We ran r2SCAN+rVV10 shifted to the HSE06 gap on OsClF3 in P-1 and found that its refractive index at 589 nm in a direction 27° from the b axis is 1.97, its principal refractive index at 589 nm (33° from a) is 2.29 and its refractive index at 589 nm at 56° to the c axis is 2.92.